Crystal  Symmetry  Theory  Mass density [g/cm³]  Signed distance to the hull of all other phases (positive above) [meV per atom]
InNbO$_3$  Fd$\bar{3}$m  HSE  5.77  87